Relaxed structures from a DFT study of an N vacancy near the interface of SiO2 on GaN(1-100)

They can include metastable forms and reference structures, such as a clean host or a free molecule. Learned potentials proposed many of the starting structures, and made any amorphous part.

A periodic cell (Ga80H4N79O70Si35, charge -4, net moment 1 μB), relaxed in r2SCAN:
268
Lattice="12.7344 0 0 0 10.3688 0 -0.7418 0.9081 25.2844" pbc="T T T"
N 10.881 4.718 0.376
Ga 10.899 2.745 0.591
N 4.564 4.867 0.623
Ga 1.387 8.06 0.619
N 10.839 9.902 0.628
N 1.466 10.055 0.574
Ga 1.395 2.815 0.69
N 7.695 4.623 0.67
N 1.391 4.766 0.663
Ga 10.922 7.941 0.653
Ga 7.715 8.03 0.669
Ga 4.585 2.906 0.818
Ga 4.538 8.081 0.817
N 4.62 10.041 0.805
N 7.688 10.004 0.878
Ga 7.729 2.714 0.953
Ga 12.515 0.246 1.512
Ga 9.327 5.375 1.548
Ga 12.476 5.437 1.491
N 12.504 2.198 1.552
Ga 2.949 5.502 1.626
N 9.307 7.323 1.567
N 12.545 7.392 1.553
Ga 9.34 0.219 1.731
Ga 2.982 0.302 1.701
N 9.399 2.162 1.709
N 2.975 2.254 1.677
Ga 6.16 5.443 1.673
N 2.917 7.445 1.663
N 6.15 7.387 1.67
Ga 6.143 0.281 1.843
N 6.107 2.222 1.828
N 12.494 4.783 3.335
Ga 12.498 2.831 3.42
N 2.953 4.828 3.444
N 9.318 4.759 3.385
Ga 9.331 7.964 3.442
Ga 12.536 7.995 3.435
N 12.533 9.969 3.356
Ga 9.372 2.815 3.529
Ga 2.949 2.88 3.519
N 6.135 4.807 3.491
Ga 2.917 8.036 3.534
Ga 6.15 8.007 3.532
N 9.336 9.922 3.507
N 2.966 9.998 3.485
Ga 6.14 2.86 3.621
N 6.141 9.958 3.6
Ga 10.924 5.4 4.346
N 10.92 7.332 4.259
Ga 10.962 0.184 4.396
Ga 1.35 0.28 4.375
N 10.956 2.141 4.382
N 1.343 2.241 4.374
N 7.766 2.183 4.441
Ga 7.762 5.417 4.397
Ga 1.318 5.462 4.394
Ga 4.527 5.458 4.417
N 1.355 7.394 4.412
N 4.538 7.401 4.412
N 7.751 7.36 4.4
Ga 7.769 0.224 4.46
Ga 4.529 0.256 4.467
N 4.526 2.212 4.455
N 10.856 4.681 6.14
Ga 10.921 2.781 6.231
Ga 1.314 2.872 6.244
N 1.288 4.828 6.232
N 4.53 4.807 6.245
N 7.738 4.78 6.232
Ga 11.237 7.858 6.188
N 10.943 9.937 6.216
N 1.405 10.087 6.189
Ga 7.768 2.828 6.278
Ga 4.535 2.86 6.281
Ga 4.52 8.016 6.274
Ga 7.8 7.996 6.255
N 7.752 9.948 6.269
N 4.55 9.974 6.274
Ga 1.118 8.106 6.393
N 2.939 2.222 7.148
Ga 6.147 5.433 7.145
Ga 9.377 5.42 7.128
Ga 2.888 5.461 7.142
N 9.41 7.364 7.114
Ga 9.379 10.556 7.147
Ga 2.948 0.26 7.161
N 9.332 2.148 7.19
N 6.151 2.191 7.159
N 12.495 2.166 7.164
Ga 12.366 5.619 7.232
N 2.945 7.394 7.183
N 6.159 7.38 7.151
Ga -0.208 10.57 7.153
Ga 6.154 10.599 7.157
Ga 0.024 7.86 8.838
Ga 9.438 7.975 8.946
Ga -0.231 2.778 8.993
Ga 2.95 2.836 8.967
Ga 6.165 2.832 8.985
Ga 9.35 2.812 9.01
N 2.952 4.785 8.984
N 6.168 4.784 8.994
N 9.358 4.76 8.992
Ga 2.944 7.997 9.039
Ga 6.167 8.003 8.989
N -0.208 9.935 8.997
N 9.353 9.935 8.992
N 2.969 9.955 8.992
N 6.153 9.957 8.987
N -0.219 4.68 9.082
N 1.385 2.124 9.871
N 4.567 2.171 9.867
Ga 1.354 5.442 9.917
Ga 4.549 5.443 9.863
Ga 7.781 5.396 9.908
Ga 10.955 5.405 9.929
N 7.795 7.345 9.851
N 11.008 7.347 9.93
Ga 1.369 10.526 9.922
Ga 4.55 10.576 9.898
Ga 7.754 10.602 9.859
Ga 10.961 10.555 9.892
N 10.909 2.148 9.957
N 7.736 2.193 9.954
N 4.588 7.387 9.978
N 1.531 7.349 10.224
Ga 1.376 2.846 11.619
Ga 4.55 2.843 11.646
Ga 7.796 8.016 11.626
N 4.563 4.8 11.685
Ga 10.994 7.983 11.72
N 4.541 9.947 11.737
N 10.957 9.93 11.738
N 7.731 9.964 11.678
Ga 7.721 2.824 11.793
Ga 10.94 2.835 11.756
N 1.366 4.795 11.752
N 7.79 4.767 11.796
N 10.902 4.78 11.824
Ga 4.579 8.005 11.833
N 1.397 9.923 11.787
Ga 1.451 7.992 12.033
N 2.958 2.222 12.533
N -0.164 2.128 12.626
N 9.336 2.134 12.648
Ga 6.153 5.372 12.635
N 6.272 7.329 12.634
Ga 9.339 10.569 12.576
N 6.091 2.132 12.725
Ga -0.211 5.349 12.743
Ga 2.979 5.418 12.653
N 9.344 7.415 12.658
Ga -0.196 10.522 12.685
Ga 6.143 10.532 12.652
Ga 2.969 10.605 12.716
Ga 9.348 5.435 12.788
N -0.231 7.303 12.932
N 3.169 7.353 13.196
H 9.358 2.413 13.63
Si 0.043 2.754 14.233
Si 2.902 2.866 14.158
O 6 4.412 14.193
O 2.905 4.452 14.177
Si 9.251 8.179 14.246
O 6.123 9.543 14.208
O 9.201 9.777 14.199
H 2.922 10.301 14.205
Si 5.758 2.839 14.305
O -0.206 4.331 14.281
Si 6.412 7.969 14.264
O -0.221 9.608 14.296
Si 12.162 8.06 14.501
O 9.419 5.025 14.598
O 1.514 2.311 14.803
O 4.281 2.362 14.843
Si 3.697 7.457 14.91
O 7.869 7.616 14.917
O 5.284 7.1 15.04
O 10.622 7.745 14.974
O 11.666 1.916 15.075
O 6.69 2.165 15.421
O 3.7 8.903 15.723
O 0.187 7.373 15.764
O 2.921 6.435 15.909
Si 9.34 4.72 16.159
Si 11.365 2.314 16.593
O 10.356 3.541 16.614
O 7.888 4.157 16.586
Si 7.251 2.711 16.816
O 8.231 1.491 17.162
O 9.626 5.89 17.246
O 0.016 2.762 17.287
Si 3.918 9.171 17.305
O 10.78 1.058 17.434
Si 0.12 7.597 17.366
Si 2.818 6.434 17.522
O 0.419 9.179 17.571
O 2.825 10.314 17.687
O 6.239 2.923 18.047
O 1.268 6.612 17.964
O 3.651 7.733 18.03
O 5.312 9.646 18.017
Si 9.359 1.109 18.204
O 3.439 5.118 18.231
O 11.505 7.306 18.197
Si 1.45 10.004 18.484
Si 10.133 6.558 18.613
Si 0.421 2.524 18.824
O 9.029 10.061 18.829
O 0.813 0.983 19.063
O 1.636 3.483 19.14
O 8.957 7.542 19.125
O 9.401 2.28 19.326
O 4.13 2.794 19.417
Si 3.099 4.028 19.386
Si 5.722 2.559 19.52
Si 5.639 9.852 19.616
O 1.826 9.023 19.685
O 11.948 2.951 19.788
O 6.045 1.025 19.87
O 10.435 5.616 19.921
Si 8.569 8.918 19.852
O 6.951 8.987 20.061
Si 10.579 2.414 20.436
O 4.317 9.548 20.523
O 6.387 3.447 20.703
Si 2.91 8.773 20.837
O 10.866 0.918 20.934
O 3.118 4.658 20.861
O 3.28 7.22 20.882
O 8.15 5.357 21.112
O 5.455 5.837 21.199
O 9.434 9.096 21.221
Si 9.751 5.112 21.317
O 10.067 3.524 21.481
Si 6.68 4.812 21.525
Si 3.862 5.898 21.549
O 12.072 9.018 21.758
Si 10.718 9.926 21.805
O 2.071 9.162 22.143
O 10.341 5.805 22.675
Si 0.589 9.322 22.796
O 6.692 4.678 23.132
O 3.448 5.834 23.111
O 0.332 10.913 23.085
O 10.533 10.462 23.298
O 2.636 0.936 23.812
O 8.205 11.071 23.794
O 8.25 6.597 23.881
O 5.425 11.126 23.853
Si 9.858 6.486 24.098
O 5.615 6.807 24.065
O 0.547 8.455 24.141
Si 6.887 5.852 24.242
Si 9.735 1.057 24.294
Si 1.101 1.32 24.262
O 10.081 2.621 24.336
O 0.789 2.884 24.345
O 10.395 7.963 24.323
Si 4.031 6.652 24.384
H 6.961 8.763 24.435
Si 6.858 1.199 24.539
Si 4.03 1.341 24.5
O 4.072 2.938 24.536
O 3.501 8.146 24.497
O 6.957 2.772 24.652
H 0.683 6.022 24.986

A periodic cell (Ga80H4N79O70Si35, charge -3), relaxed in r2SCAN:
268
Lattice="12.7344 0 0 0 10.3688 0 -0.7418 0.9081 25.2844" pbc="T T T"
N 10.882 4.721 0.393
Ga 10.898 2.746 0.597
N 4.561 4.864 0.631
Ga 1.387 8.059 0.617
N 10.84 9.904 0.634
N 1.462 10.054 0.585
Ga 1.396 2.814 0.696
N 7.693 4.622 0.679
N 1.391 4.765 0.668
Ga 10.922 7.944 0.652
Ga 7.713 8.031 0.665
Ga 4.583 2.904 0.819
Ga 4.537 8.079 0.815
N 4.618 10.037 0.812
N 7.687 10.004 0.884
Ga 7.725 2.713 0.955
Ga 12.513 0.248 1.514
Ga 9.321 5.378 1.547
Ga 12.478 5.44 1.491
N 12.503 2.199 1.558
Ga 2.949 5.502 1.626
N 9.305 7.323 1.565
N 12.545 7.391 1.555
Ga 9.338 0.222 1.729
Ga 2.981 0.3 1.703
N 9.397 2.165 1.712
N 2.974 2.252 1.683
Ga 6.159 5.443 1.671
N 2.915 7.444 1.666
N 6.149 7.386 1.673
Ga 6.141 0.28 1.844
N 6.104 2.221 1.831
N 12.493 4.785 3.334
Ga 12.498 2.833 3.423
N 2.954 4.827 3.444
N 9.318 4.764 3.385
Ga 9.328 7.968 3.438
Ga 12.535 7.996 3.434
N 12.532 9.971 3.358
Ga 9.371 2.82 3.53
Ga 2.948 2.879 3.522
N 6.135 4.809 3.491
Ga 2.916 8.036 3.534
Ga 6.148 8.009 3.533
N 9.335 9.926 3.507
N 2.964 9.998 3.488
Ga 6.139 2.861 3.621
N 6.139 9.96 3.602
Ga 10.925 5.405 4.347
N 10.916 7.335 4.251
Ga 10.96 0.191 4.394
Ga 1.348 0.277 4.379
N 10.955 2.148 4.383
N 1.342 2.239 4.375
N 7.765 2.187 4.441
Ga 7.761 5.421 4.396
Ga 1.319 5.461 4.391
Ga 4.527 5.459 4.418
N 1.353 7.392 4.41
N 4.537 7.402 4.412
N 7.75 7.363 4.399
Ga 7.768 0.227 4.46
Ga 4.527 0.257 4.469
N 4.525 2.213 4.455
N 10.866 4.694 6.142
Ga 10.922 2.789 6.233
Ga 1.317 2.869 6.245
N 1.294 4.825 6.226
N 4.534 4.807 6.242
N 7.741 4.783 6.228
Ga 11.23 7.874 6.177
N 10.94 9.944 6.212
N 1.398 10.076 6.192
Ga 7.769 2.831 6.279
Ga 4.535 2.859 6.283
Ga 4.517 8.017 6.276
Ga 7.802 7.998 6.256
N 4.548 9.975 6.273
N 7.751 9.951 6.266
Ga 1.108 8.095 6.391
N 2.939 2.22 7.147
Ga 6.15 5.435 7.145
Ga 9.379 5.423 7.129
Ga 2.892 5.461 7.142
N 6.159 7.381 7.149
N 9.418 7.367 7.11
Ga 9.377 10.561 7.147
Ga 2.943 0.257 7.162
N 6.152 2.193 7.156
N 9.332 2.154 7.188
N 12.495 2.169 7.163
Ga 12.384 5.617 7.233
N 2.937 7.394 7.182
Ga -0.211 10.573 7.155
Ga 6.153 10.6 7.156
Ga 0.023 7.863 8.861
Ga 9.441 7.978 8.945
Ga -0.23 2.781 8.995
Ga 2.951 2.835 8.968
Ga 6.166 2.833 8.984
Ga 9.351 2.814 9.011
N 2.954 4.785 8.98
N 6.17 4.785 8.989
N 9.36 4.763 8.988
Ga 2.943 7.998 9.04
Ga 6.168 8.005 8.988
N -0.206 9.935 8.995
N 9.355 9.938 8.988
N 2.968 9.955 8.989
N 6.154 9.959 8.982
N -0.217 4.686 9.074
N 7.797 7.347 9.845
N 1.385 2.127 9.869
N 4.569 2.172 9.864
N 7.737 2.194 9.95
Ga 1.357 5.442 9.919
Ga 4.552 5.443 9.861
Ga 7.783 5.398 9.907
Ga 10.956 5.404 9.932
N 11.011 7.348 9.928
Ga 1.37 10.529 9.925
Ga 4.551 10.577 9.897
Ga 7.755 10.604 9.858
Ga 10.962 10.557 9.894
N 10.911 2.151 9.955
N 4.588 7.388 9.973
N 1.534 7.351 10.227
Ga 1.378 2.846 11.622
Ga 4.552 2.842 11.646
Ga 7.798 8.017 11.623
N 1.369 4.795 11.75
N 4.565 4.8 11.68
Ga 10.996 7.983 11.723
N 4.542 9.947 11.732
N 10.959 9.93 11.736
N 7.732 9.964 11.672
Ga 7.722 2.823 11.793
Ga 10.942 2.835 11.758
N 7.791 4.767 11.79
N 10.903 4.78 11.82
Ga 4.582 8.007 11.831
N 1.399 9.922 11.785
Ga 1.452 7.994 12.04
N 2.96 2.221 12.53
N -0.163 2.129 12.622
N 9.337 2.134 12.644
Ga 6.155 5.372 12.633
N 6.272 7.328 12.623
Ga 6.144 10.532 12.65
Ga 9.341 10.568 12.576
N 6.094 2.132 12.719
Ga -0.209 5.349 12.744
Ga 2.982 5.413 12.653
N 9.344 7.414 12.652
Ga -0.195 10.523 12.686
Ga 2.971 10.605 12.716
Ga 9.349 5.434 12.789
N -0.229 7.303 12.929
N 3.163 7.352 13.181
H 9.358 2.41 13.627
Si 0.044 2.752 14.234
Si 2.906 2.863 14.158
O 2.91 4.45 14.174
O 6.003 4.41 14.184
Si 9.249 8.177 14.243
O 6.121 9.539 14.198
O 9.196 9.774 14.194
H 2.925 10.294 14.202
Si 5.762 2.836 14.305
O -0.203 4.33 14.276
Si 6.409 7.966 14.258
O -0.22 9.606 14.29
Si 12.162 8.059 14.502
O 9.42 5.028 14.594
O 1.517 2.308 14.797
O 4.285 2.358 14.836
Si 3.692 7.458 14.905
O 7.865 7.61 14.907
O 5.277 7.092 15.019
O 10.621 7.743 14.966
O 11.667 1.912 15.07
O 6.694 2.162 15.416
O 3.704 8.902 15.715
O 0.186 7.371 15.762
O 2.914 6.435 15.899
Si 9.34 4.719 16.157
Si 11.364 2.309 16.591
O 10.355 3.536 16.602
O 7.886 4.156 16.576
Si 7.253 2.709 16.815
O 8.232 1.489 17.161
O 9.626 5.884 17.248
O 0.015 2.759 17.283
Si 3.917 9.169 17.302
O 10.779 1.053 17.43
Si 0.118 7.593 17.367
Si 2.816 6.431 17.515
O 0.417 9.175 17.57
O 2.821 10.31 17.68
O 6.242 2.924 18.046
O 1.267 6.607 17.959
O 3.649 7.73 18.021
O 5.309 9.646 18.015
Si 9.359 1.107 18.203
O 3.44 5.116 18.222
O 11.503 7.302 18.195
Si 1.448 10.002 18.481
Si 10.132 6.556 18.615
Si 0.422 2.522 18.821
O 9.03 10.06 18.832
O 0.81 0.98 19.06
O 1.639 3.479 19.133
O 8.956 7.54 19.126
O 9.405 2.278 19.325
O 4.135 2.799 19.42
Si 3.1 4.029 19.38
Si 5.726 2.561 19.52
Si 5.639 9.854 19.614
O 1.827 9.022 19.684
O 11.951 2.951 19.787
O 6.047 1.026 19.87
O 10.436 5.619 19.929
Si 8.566 8.916 19.852
O 6.949 8.987 20.061
Si 10.581 2.414 20.435
O 4.317 9.553 20.524
O 6.393 3.448 20.706
Si 2.91 8.779 20.837
O 10.866 0.921 20.943
O 3.115 4.664 20.855
O 3.281 7.227 20.896
O 8.152 5.361 21.127
O 5.456 5.836 21.21
O 9.431 9.096 21.224
Si 9.753 5.109 21.321
O 10.069 3.522 21.483
Si 6.681 4.812 21.528
Si 3.861 5.897 21.548
O 12.068 9.017 21.766
Si 10.714 9.926 21.805
O 2.069 9.171 22.144
O 10.34 5.795 22.691
Si 0.588 9.322 22.795
O 6.693 4.68 23.14
O 3.451 5.825 23.116
O 0.324 10.911 23.096
O 10.53 10.457 23.304
O 2.631 0.931 23.825
O 8.205 11.073 23.804
O 8.252 6.602 23.905
O 5.422 11.122 23.862
Si 9.859 6.485 24.104
O 5.614 6.81 24.084
O 0.55 8.457 24.145
Si 6.885 5.853 24.246
Si 9.737 1.058 24.294
Si 1.096 1.318 24.266
O 10.082 2.623 24.348
O 10.404 7.957 24.334
O 0.787 2.883 24.357
Si 4.028 6.647 24.383
H 6.96 8.769 24.432
Si 6.856 1.199 24.542
Si 4.027 1.337 24.503
O 4.069 2.935 24.542
O 3.492 8.139 24.504
O 6.953 2.772 24.657
H 0.685 6.017 24.99

A periodic cell (Ga80H4N79O70Si35, charge -2, net moment 1 μB), relaxed in r2SCAN:
268
Lattice="12.7344 0 0 0 10.3688 0 -0.7418 0.9081 25.2844" pbc="T T T"
N 10.886 4.732 0.4
Ga 10.9 2.758 0.595
N 4.565 4.87 0.634
Ga 10.921 7.958 0.637
Ga 1.391 8.068 0.605
N 10.842 9.917 0.633
N 1.462 10.062 0.586
Ga 1.399 2.823 0.691
N 7.701 4.632 0.688
N 1.394 4.774 0.668
Ga 7.715 8.041 0.665
Ga 4.586 2.911 0.817
Ga 4.543 8.086 0.807
N 4.619 10.044 0.815
N 7.688 10.013 0.887
Ga 7.727 2.724 0.956
Ga 12.514 0.262 1.502
Ga 9.328 5.389 1.549
Ga 12.479 5.451 1.481
N 12.544 7.402 1.546
N 12.505 2.213 1.562
Ga 2.955 5.509 1.619
N 9.311 7.336 1.57
Ga 9.338 0.236 1.722
Ga 2.982 0.308 1.697
N 9.401 2.18 1.718
N 2.975 2.26 1.684
Ga 6.163 5.453 1.668
N 6.152 7.395 1.678
N 2.918 7.451 1.661
Ga 6.142 0.289 1.841
N 6.106 2.23 1.835
N 12.498 4.803 3.336
Ga 12.503 2.851 3.418
N 2.959 4.833 3.444
N 9.335 4.787 3.404
Ga 9.327 7.988 3.43
Ga 12.528 8.015 3.403
N 12.526 9.991 3.356
Ga 9.37 2.841 3.528
Ga 2.954 2.883 3.518
N 6.143 4.82 3.496
Ga 2.927 8.046 3.515
Ga 6.149 8.019 3.534
N 9.337 9.948 3.507
N 2.962 10.007 3.489
Ga 6.142 2.871 3.62
N 6.14 9.97 3.605
N 10.92 7.365 4.258
Ga 10.957 0.237 4.378
Ga 1.345 0.284 4.372
N 1.345 2.245 4.38
N 7.769 2.203 4.445
N 10.959 2.195 4.398
Ga 7.768 5.438 4.397
Ga 10.942 5.434 4.356
Ga 1.327 5.46 4.375
Ga 4.533 5.465 4.416
N 1.353 7.394 4.372
N 4.533 7.408 4.416
N 7.756 7.381 4.404
Ga 7.767 0.242 4.457
Ga 4.529 0.265 4.466
N 4.528 2.221 4.458
Ga 11.202 7.991 6.134
Ga 10.944 2.837 6.246
Ga 1.328 2.869 6.244
N 1.31 4.831 6.225
N 4.54 4.814 6.246
N 7.763 4.801 6.233
N 10.942 4.776 6.193
N 1.38 10.048 6.191
N 10.93 9.997 6.199
Ga 7.771 2.846 6.278
Ga 4.537 2.862 6.284
Ga 4.5 8.022 6.274
Ga 7.808 8.012 6.255
Ga 1.086 8.073 6.268
N 4.542 9.977 6.272
N 7.754 9.964 6.268
N 2.939 2.211 7.145
Ga 6.159 5.44 7.147
Ga 9.393 5.442 7.141
Ga 2.904 5.464 7.144
N 6.154 7.388 7.146
N 9.458 7.39 7.106
Ga 9.37 10.594 7.146
N 6.157 2.199 7.155
N 9.348 2.187 7.183
N 12.506 2.178 7.169
N 2.879 7.406 7.17
Ga 2.935 10.614 7.159
Ga 6.149 10.604 7.155
Ga 12.519 10.587 7.151
Ga 12.48 5.588 7.298
Ga -0.053 7.806 8.929
Ga 9.43 7.987 8.95
Ga -0.227 2.77 9.007
Ga 2.949 2.823 8.969
Ga 6.166 2.831 8.986
Ga 9.353 2.815 9.017
N 2.952 4.778 8.977
N 6.171 4.784 8.988
N 9.362 4.766 8.992
Ga 2.933 7.995 9.039
Ga 6.159 8.006 8.988
N -0.204 9.88 8.97
N 2.963 9.948 8.985
N 9.355 9.945 8.979
N 6.15 9.959 8.979
N -0.218 4.676 9.097
N 7.792 7.346 9.837
N 1.382 2.111 9.872
N 4.567 2.168 9.861
N 7.74 2.193 9.947
Ga 1.369 5.423 9.938
Ga 4.553 5.433 9.865
Ga 7.781 5.395 9.914
Ga 1.365 10.508 9.922
Ga 10.965 10.539 9.89
Ga 4.547 10.573 9.896
Ga 7.751 10.603 9.859
N 10.916 2.135 9.955
Ga 10.942 5.384 9.961
N 10.982 7.331 9.952
N 4.572 7.38 9.963
N 1.499 7.345 10.203
Ga 1.378 2.829 11.631
Ga 7.793 8.01 11.622
Ga 4.552 2.832 11.65
N 4.563 4.79 11.678
Ga 10.985 7.973 11.748
N 4.537 9.938 11.725
N 10.957 9.919 11.729
N 7.73 9.956 11.666
Ga 7.72 2.816 11.797
Ga 10.942 2.815 11.77
N 1.37 4.783 11.757
N 7.79 4.759 11.79
N 10.902 4.762 11.831
Ga 4.577 7.999 11.829
N 1.393 9.907 11.777
Ga 1.443 7.982 12.043
N 2.961 2.207 12.529
N -0.163 2.115 12.626
N 9.335 2.122 12.645
Ga 6.152 5.362 12.636
N 6.265 7.319 12.612
Ga 6.141 10.524 12.648
Ga 9.336 10.557 12.577
N 6.094 2.122 12.715
Ga 2.986 5.396 12.665
N 9.335 7.402 12.653
Ga -0.197 10.513 12.689
Ga 2.967 10.593 12.714
Ga -0.21 5.335 12.757
Ga 9.345 5.421 12.802
N -0.233 7.29 12.93
N 3.144 7.344 13.162
H 9.356 2.394 13.629
Si 0.045 2.736 14.244
Si 2.907 2.845 14.164
O 2.913 4.432 14.179
O 6 4.396 14.18
Si 9.237 8.165 14.248
O 6.112 9.528 14.189
O 9.186 9.761 14.189
H 2.909 10.269 14.196
Si 5.764 2.822 14.309
O -0.195 4.315 14.28
Si 6.397 7.955 14.251
O -0.225 9.593 14.285
Si 12.156 8.049 14.511
O 9.43 5.022 14.598
O 1.519 2.286 14.795
O 4.288 2.335 14.831
Si 3.675 7.456 14.903
O 7.851 7.595 14.901
O 5.258 7.075 14.993
O 10.613 7.732 14.962
O 11.663 1.901 15.073
O 6.698 2.149 15.415
O 3.704 8.899 15.707
O 0.179 7.363 15.766
O 2.895 6.433 15.888
Si 9.345 4.711 16.164
Si 11.367 2.301 16.599
O 10.366 3.534 16.605
O 7.889 4.143 16.562
Si 7.26 2.697 16.816
O 8.241 1.479 17.153
O 0.026 2.746 17.278
O 9.62 5.879 17.252
Si 3.914 9.166 17.299
O 10.783 1.047 17.438
Si 0.113 7.59 17.374
Si 2.808 6.425 17.51
O 0.412 9.172 17.567
O 2.814 10.304 17.671
O 6.253 2.919 18.048
O 1.262 6.602 17.96
O 3.648 7.723 18.009
O 5.305 9.644 18.012
Si 9.36 1.098 18.207
O 3.434 5.109 18.21
O 11.495 7.3 18.196
Si 1.444 9.997 18.48
Si 10.127 6.551 18.621
Si 0.425 2.517 18.821
O 9.029 10.051 18.832
O 0.811 0.975 19.065
O 1.639 3.475 19.14
O 8.951 7.532 19.134
O 9.398 2.272 19.326
O 4.139 2.799 19.413
Si 3.101 4.026 19.376
Si 5.729 2.559 19.521
Si 5.637 9.853 19.611
O 1.826 9.013 19.678
O 11.944 2.948 19.775
O 6.049 1.024 19.869
O 10.437 5.615 19.932
Si 8.561 8.911 19.855
O 6.944 8.983 20.06
Si 10.579 2.412 20.43
O 4.313 9.556 20.519
O 6.391 3.448 20.71
O 3.123 4.665 20.85
Si 2.909 8.78 20.833
O 10.867 0.92 20.943
O 3.283 7.229 20.903
O 8.155 5.359 21.136
O 5.462 5.841 21.214
O 9.425 9.096 21.229
Si 9.756 5.103 21.323
O 10.072 3.517 21.485
Si 6.683 4.812 21.53
Si 3.865 5.898 21.545
O 12.064 9.017 21.768
Si 10.71 9.927 21.802
O 2.068 9.179 22.14
O 10.341 5.789 22.697
Si 0.587 9.325 22.789
O 6.694 4.688 23.147
O 3.461 5.822 23.117
O 0.321 10.914 23.099
O 10.529 10.461 23.305
O 2.631 0.936 23.828
O 8.206 11.083 23.807
O 8.255 6.613 23.916
O 5.424 11.127 23.866
Si 9.863 6.49 24.099
O 5.619 6.822 24.1
O 0.552 8.46 24.142
Si 6.889 5.86 24.248
Si 9.739 1.069 24.288
Si 1.095 1.324 24.261
O 10.412 7.961 24.332
O 10.086 2.634 24.351
O 0.785 2.888 24.358
Si 4.031 6.651 24.379
H 6.968 8.775 24.434
Si 6.857 1.208 24.541
Si 4.028 1.344 24.501
O 4.07 2.941 24.545
O 3.49 8.141 24.504
O 6.955 2.781 24.663
H 0.689 6.026 24.989
